Q: What does rev-vdW-DF2//r2SCAN+rVV10 give for the etch step (*O)3Si(CF3) + HF(g) + H2O(g) → (*O)2SiF(CF3) + *OH + H2O(g) (HF breaking the Si-O back bond, with H2O as the proton's relay) on (101)-oriented α-cristobalite SiO₂ with 4.9 single surface silanol groups per square nanometer (simulation cell of 1.63 nm²) (remark: r2SCAN+rVV10 missed its lab check on barriers; a lower path may exist; the saddle may be that of another motion)?
A: The E_act (adsorbed reactants → TS) is 1.69 eV and the ΔE_TS vs. isolated reactants is 0.37 eV.

Q: What does r²SCAN give for an O atom (bonded to 4 In; 3.52 Å from the defect) at interstitial H (charge -1; as a hydroxyl; nearest metals In at 2.7 Å, In at 2.7 Å, In at 3.0 Å, In at 3.3 Å and In at 3.5 Å) in amorphous indium gallium zinc oxide with an atomic ratio of In:Ga:Zn = 3:1:1 (remark: such values missed their lab check; a learned potential made the glass; it may ionize in a larger cell; metals trap two of the electrons, and in HSE06 such forms are almost never as stable as charge +1)?
A: The electric quadrupole coupling constant C_Q of the O-17 nucleus is 2.19 MHz and the quadrupolar asymmetry is 0.32.

Q: What does transition-state theory on rev-vdW-DF2//r2SCAN+rVV10 give for the reaction MoCl5 → MoCl4* + Cl* at a full inhibitor layer of pyridine (bound by pyridine → pyridine*; 2.5 per nm²) on bare Ru(0001) (1.57 nm² cell, gas at 10 Pa) (remark: not checked against measurements; includes a rearrangement of the surface; the inhibitors move aside, over an unknown barrier; with estimated vibrations)?
A: The log10 of the site-normalized net reaction rate in s⁻¹ at 250 °C, with competing channels neglected is 4.1, the log10 of the site-normalized net reaction rate in s⁻¹ at 400 °C, with competing channels neglected is 4.1 and the log10 of the site-normalized net reaction rate in s⁻¹ at 550 °C, with competing channels neglected is 4.0.

Q: What does RPBE-D3//r2SCAN+rVV10 give for dicobalt hexacarbonyl tert-butylacetylene adsorbed on bare monoclinic HfO2(-111) (adsorbed as the whole molecule, 0.76 per square nanometre) (remark: not checked against measurements; at best metastable, as a reacted form is lower in r2SCAN+rVV10)?
A: The adsorption energy (negative if bound) is -0.87 eV.

Q: What does r²SCAN give for an O vacancy with added S near the interface of amorphous SiO2 on amorphous InGaZnO4 (model 2) (1.3 Å into the amorphous InGaZnO4 from interface 2) (remark: one site in one model; shallow levels aren't counted; includes a wider rearrangement of the stack; its depth differs with its charge)?
A: The stable charge state q at E_F = E_V (amorphous InGaZnO₄) is 4 e and the stable defect charge for the Fermi level at the bottom of the conduction band of amorphous InGaZnO₄ is 0.00 e.

Q: What does ωB97X-D3(BJ) give for gaseous ZrHCl2⁻ (triplet, anion of: dichlorohydridozirconium) (remark: a ground state's spin is unsure)?
A: The Zr-H internuclear distance is 1.928 Å, the centre-to-ligand Zr–Cl distance is 2.448 Å, the Cl–Zr–Cl angle is 137 degrees and the θ_Cl-Zr-H is 111 degrees.

Q: What does harmonic transition-state theory on rev-vdW-DF2 give for the reaction Mo(PhEt)2* → Mo(cyclo[C(CHCH3)CHCHCHCHCH])(PhEt)* + H* on Mo(110) precovered with 0.6 PhEt per nm² (1.75 nm² cell, PhEt: ethylbenzene) (remark: this method missed its lab check on clean surfaces' barriers; any barrier to entering the layer is left out; may be too fast, as any rise to the separated fragments isn't counted)?
A: The base-10 logarithm of the reaction probability per incident gas molecule at 300 °C, if not blocked by the layer is 0.0.

Q: What does HSE06 on r2SCAN geometries give for an O atom (bonded to 1 In and 2 Ga; 2.92 Å from the defect) at an O vacancy holding one H (charge +1; as H on metal; the missing O was bonded to 2 In and 2 Ga; nearest metals Ga at 1.8 Å, In at 2.1 Å, Ga at 2.3 Å, In at 2.5 Å and In at 3.6 Å) in amorphous InGaZnO₄ cooled from the melt at 270 K/ps (remark: such values missed their lab check; a learned potential made the glass)?
A: The electric quadrupole coupling constant C_Q of the O-17 nucleus is 5.31 MHz.

Q: What does RPBE//rev-vdW-DF2 give for the reaction AlH2(Me-amd)* → AlH2* + Me-amd* on Al-terminated RuAl(100) (Me-amd: N,N'-dimethylacetamidinate) (remark: the saddle is mainly another motion than the bond's breaking)?
A: The barrier height from the adsorbed reactant to the transition state is 0.66 eV and the TS energy vs. gas-phase reactant is -0.66 eV.

Q: What does r2SCAN+rVV10 give for FC6H4NH2 adsorbed on amorphous Si3N4 with 4.3 NH2 and 4.3 NH per nm² (1.16 nm² cell) (remark: not checked against measurements; one patch of a glass that a learned potential made; the reference surface relaxed to a lower form; the slab has a lower form)?
A: The non-dissociative adsorption energy (negative if bound) is -0.89 eV.

Task: estimate the LAK on r2SCAN geometries result for an O atom (bonded to 2 In and 2 Ga; to 1 In and 2 Ga without the defect; 3.65 Å from the defect) at interstitial H (charge -1; as H on metal; nearest metals Zn at 1.7 Å, Ga at 1.7 Å, Ga at 3.1 Å, Ga at 3.4 Å and Zn at 3.5 Å) in amorphous indium gallium zinc oxide with an atomic ratio of In:Ga:Zn = 2:2:1 (remark: such values missed their lab check; a learned potential made the glass; usually not the lowest form at this charge).
Answer: electric quadrupole coupling constant C_Q of the O-17 nucleus -1.67 MHz

Task: estimate the detailed balance with unit sticking on rev-vdW-DF2 result for SiH3N(C(CH3)(NCH3))(CH3) adsorbed on Co/Si-terminated CoSi(100) (remark: this method missed its lab check on binding energies; some starts fell apart, so it may be short-lived).
Answer: log₁₀ of the desorption rate coefficient in s⁻¹ at 200 °C -8.0, log₁₀ of the desorption rate coefficient in s⁻¹ at 300 °C -3.0 and log₁₀ of the desorption rate coefficient in s⁻¹ at 400 °C 0.4

Q: What does ωB97M-V//ωB97X-D3(BJ) give for the gas-phase dissociation AlCl3(OH2)⁺ → AlCl3⁺ + H2O (remark: not checked against measurements)?
A: The dissociation energy (T = 0 K) is 2.12 eV.

Q: What does r²SCAN give for polar orthorhombic (Pca21) ZrO2 with Y on 6.25% of the cation sites and compensating vacancies on 1.56% of the O sites ((111) film at -2% biaxial strain, one quasi-random Zr30Y2O63 cell, single domain, axis 1 the long one and 3 along the polarization as counted from fluorite) (remark: not checked against measurements)?
A: The e33 is -1.71 C m⁻², the e31 is -0.91 C m⁻², the e32 is -1.89 C m⁻², the e15 is -0.10 C m⁻² and the e24 is 0.80 C m⁻².

Q: What does r²SCAN give for the antiphase boundary on (110) in BeTe in F-43m?
A: The expansion normal to the fault plane is 0.026 Å.

Task: estimate the ωB97X-D3(BJ) result for gaseous Ru(CO)3(py)⁻ (doublet, anion of: tricarbonyl(pyridine)ruthenium).
Answer: maximum C-Ru-N angle 163 degrees

Task: estimate the scalar-relativistic ωB97M-V result for an isolated neutral P–Sr atom pair (most stable electronic state found, E = 0 for the dissociated atoms) (remark: not checked against measurements).
Answer: pair potential V(r) at r = 0.2 Å 10583.7 eV, pair potential V(r) at r = 0.25 Å 6505.3 eV, pair potential V(r) at r = 0.3 Å 4237.1 eV, pair potential V(r) at r = 0.35 Å 2915.1 eV, pair potential V(r) at r = 0.4 Å 2101.6 eV and pair potential V(r) at r = 0.45 Å 1554.1 eV

Q: What does GGA-PBEsol give for a single W adatom on Cu(111) (unreacted with the surface) (remark: the same calculation in r2SCAN+rVV10 missed its lab check)?
A: The adsorption energy relative to the isolated gas-phase atom (positive = exothermic) is 3.57 eV.

Q: What does r2SCAN+rVV10 give for an adsorbed W5 cluster on the basal plane of monolayer 1T-PtSe₂ (remark: this method missed its lab check; reactions weren't searched for, so a lower one may exist)?
A: The energy of a surface-bond-breaking form relative to the ground-state intact form is -9.44 eV.

Task: estimate the dielectric-dependent range-separated hybrid r2SCAN result for substitutional S on the P site in freestanding single-layer black phosphorus.
Answer: preferred charge state when the Fermi level lies at the middle of the band gap 0.00 e, most positive thermodynamically stable charge 1 e and smallest stable q (signed) -1 e

Q: What does HSE06 give for a native Si interstitial in 4H-SiC in #186 (lowest-energy configuration for each charge state) (remark: not checked against measurements)?
A: The relaxation volume of the defect with charge 0 is 15.1 Å³, the formation energy sensitivity to equibiaxial tensile strain in the (001) plane for the defect with charge 0, ∂E_form/∂ε is -247 meV/%, the lowest slope of formation energy vs. tensile strain among defect orientations, uniaxial stress along [100], charge 0 is -138 meV/% and the strain derivative of the defect formation energy for uniaxial stress along [100] (tensile strain positive), charge state 0, maximum over defect orientations is -18 meV/%.

Task: estimate the r2SCAN-D4//ωB97X-D3(BJ) result for the gas-phase dissociation LaOCl → LaO + Cl (remark: not checked against measurements).
Answer: bond dissociation energy (BDE) at 0 K 4.98 eV

Task: estimate the scalar-relativistic r2SCAN result for an isolated pair of neutral Ar and Tl atoms (lowest electronic state found, spin-unrestricted).
Answer: expectation value of S² at a separation of 1.3 Å 0.76, expectation value of S² at a separation of 1.4 Å 0.76, expectation value of S² at a separation of 1.5 Å 0.76, expectation value of S² at a separation of 1.6 Å 0.76, expectation value of S² at a separation of 1.8 Å 0.76 and expectation value of S² at a separation of 2 Å 0.75

Q: What does HSE06 on r2SCAN geometries give for an In atom (neighbours O at 2.05, 2.13, 2.13, 2.14 and 2.21 Å; nearest metal In at 3.04 Å; 5.75 Å from the defect) at an O vacancy holding two H (charge +1; as H2; the missing O was bonded to 2 In and 2 Zn; nearest metals In at 2.1 Å, Zn at 2.3 Å, In at 2.6 Å, Zn at 3.0 Å and Ga at 3.4 Å) in amorphous indium gallium zinc oxide with an atomic ratio of In:Ga:Zn = 1:1:2 (remark: a learned potential made the glass; it may ionize in a larger cell; this form is never the stable one in HSE06)?
A: The l = 0 component of the spin population in the atom's PAW augmentation sphere is 0.004 electrons, the α minus β p-electron population in the atom's PAW sphere is 0.001 electrons and the d-projected spin population within the atomic PAW sphere is 0.001 electrons.